compound; system; theory; remark; result
bare Ag(111); ordered monolayer of the phosphonic acid C11H25O4P (R-PO(OH)2 → RPO3H* + ½ H2, R = 11-hydroxyundecyl), 3.47 molecules per nm², 1 per cell; optB88-vdW on rev-vdW-DF2 geometries; "this kind of calculation missed its lab check; such changes were mostly too negative; noisy by about 0.05 eV"; work-function modification Δϕ due to the coating -0.06 eV
Co(0001) (clean surface); ordered monolayer of the sulfonic acid C10H5F17O3S (R-SO3H → RSO3* + ½ H2, R = 1H,1H,2H,2H-perfluorodecyl), 2.72 × 10¹⁴ molecules/cm², 1 per cell; r2SCAN+rVV10 on rev-vdW-DF2 geometries; "this kind of calculation missed its lab check; such changes were mostly too negative"; work-function modification Δϕ due to the coating -0.94 eV
Si(111), with one OH on each top Si atom; ordered monolayer of the silanetriol C10H7F17O3Si (O-H* + R-Si(OH)3 → O-Si(OH)2R* + H2O, R = 1H,1H,2H,2H-perfluorodecyl), 2.61 × 10¹⁴ molecules/cm², 1 per cell; r2SCAN+rVV10 on rev-vdW-DF2 geometries; "this kind of calculation missed its lab check; such changes were mostly too negative; the silanes aren't cross-linked"; change in work function after coating, taken as the vacuum-level step with band bending neglected 0.42 eV
OH-terminated 4H-SiC(0001), one OH per outermost Si atom; ordered monolayer of the aminosilane C15H36N2Si (O-H* + R-SiMe2(NMe2) → O-SiMe2R* + HNMe2, R = 11-aminoundecyl), 2.04 × 10¹⁴ molecules/cm², 1 per cell; rev-vdW-DF2; "this kind of calculation missed its lab check; on the hexagonally stacked one of this polytype's two terraces; such changes were mostly too negative; the uncoated slab has two close forms, which differ in work function"; change in work function after coating, taken as the vacuum-level step with band bending neglected -0.21 eV
bare AlN(10-10); ordered monolayer of the thiol C11H24S (R-SH → RS* + H*, R = undecyl, H* on a surface anion), 3.24 molecules per nm², 1 per cell; optB88-vdW on rev-vdW-DF2 geometries; "this kind of calculation missed its lab check; such changes were mostly too negative"; change in work function after coating, taken as the vacuum-level step with band bending neglected -0.85 eV
uncoated NiAl(110) substrate; ordered monolayer of the carboxylic acid C12H24O2 (R-COOH → RCOO* + ½ H2, R = undecyl), 3.46 × 10¹⁴ molecules/cm², 2 per cell; BEEF-vdW on rev-vdW-DF2 geometries; "this kind of calculation missed its lab check; such changes were mostly too negative"; work-function modification Δϕ due to the coating -1.50 eV
bare tetragonal SrTiO3(001), SrO-ended; ordered monolayer of the amine C4H11N (R-NH2 → RNH2*, R = butyl), 4.95 × 10¹⁴ molecules/cm², 3 per cell; optB88-vdW on rev-vdW-DF2 geometries; "this kind of calculation missed its lab check; such changes were mostly too negative"; change in work function after coating, taken as the vacuum-level step with band bending neglected -0.31 eV
Au(111) (clean surface); ordered monolayer of the alcohol C12H26O (R-OH → RO* + ½ H2, R = dodecyl), 5.49 × 10¹⁴ molecules/cm², 2 per cell; optB88-vdW on rev-vdW-DF2 geometries; "this kind of calculation missed its lab check; such changes were mostly too negative; noisy by about 0.05 eV; without the herringbone reconstruction"; work-function modification Δϕ due to the coating -0.70 eV
clean rutile SnO2 (110) surface; ordered monolayer of the sulfonic acid C10H5F17O3S (R-SO3H → RSO3* + H*, R = 1H,1H,2H,2H-perfluorodecyl, H* on a surface anion), 2.33 × 10¹⁴ molecules/cm², 1 per cell; rev-vdW-DF2; "this kind of calculation missed its lab check; sensitive to the slab's thickness; such changes were mostly too negative"; change in work function after coating, taken as the vacuum-level step with band bending neglected -0.85 eV
clean wurtzite ZnO(10-10); ordered monolayer of the amine C6H7N (R-NH2 → RNH2*, R = phenyl), 2.39 × 10¹⁴ molecules/cm², 2 per cell; optB88-vdW on rev-vdW-DF2 geometries; "this kind of calculation missed its lab check; such changes were mostly too negative"; change in work function after coating, taken as the vacuum-level step with band bending neglected -1.57 eV
Rh(111) (clean surface); ordered monolayer of the thiol C2H6S (R-SH → RS* + ½ H2, R = ethyl), 5.36 × 10¹⁴ molecules/cm², 1 per cell; BEEF-vdW on rev-vdW-DF2 geometries; "this kind of calculation missed its lab check; such changes were mostly too negative"; work-function modification Δϕ due to the coating -1.65 eV
uncoated GaN(10-10) substrate; ordered monolayer of the phosphonic acid C11H25O3P (R-PO(OH)2 → RPO3H* + H*, R = undecyl, H* on a surface anion), 3.04 × 10¹⁴ molecules/cm², 1 per cell; optB88-vdW on rev-vdW-DF2 geometries; "this kind of calculation missed its lab check; such changes were mostly too negative; protons moved, so the layer isn't quite the equation's product"; change in work function after coating, taken as the vacuum-level step with band bending neglected 0.45 eV
clean (1-102) facet of α-phase Al2O3; ordered monolayer of the sulfonic acid C8H18O3S (R-SO3H → RSO3* + H*, R = octyl, H* on a surface anion), 4.11 × 10¹⁴ molecules/cm², 1 per cell; r2SCAN+rVV10 on rev-vdW-DF2 geometries; "this kind of calculation missed its lab check; such changes were mostly too negative"; change in work function after coating, taken as the vacuum-level step with band bending neglected -1.00 eV
Ir(111) (clean surface); ordered monolayer of the phosphonic acid C7H9O3P (R-PO(OH)2 → RPO3H* + ½ H2, R = benzyl), 5.24 × 10¹⁴ molecules/cm², 2 per cell; optB88-vdW on rev-vdW-DF2 geometries; "this kind of calculation missed its lab check; such changes were mostly too negative; noisy by about 0.05 eV"; work-function modification Δϕ due to the coating -2.26 eV
Al(111) (clean surface); ordered monolayer of the amine C6H7N (R-NH2 → RNH2*, R = phenyl), 4.15 × 10¹⁴ molecules/cm², 2 per cell; optB88-vdW on rev-vdW-DF2 geometries; "this kind of calculation missed its lab check; such changes were mostly too negative; noisy by about 0.05 eV; a thicker slab binds a little more weakly; not every molecule is bonded to the surface"; work-function modification Δϕ due to the coating -1.41 eV
Nb(110) (clean surface); ordered monolayer of the thiol C18H38S (R-SH → RS* + ½ H2, R = octadecyl), 5.21 × 10¹⁴ molecules/cm², 2 per cell; r2SCAN+rVV10 on rev-vdW-DF2 geometries; "this kind of calculation missed its lab check; such changes were mostly too negative"; work-function modification Δϕ due to the coating -2.44 eV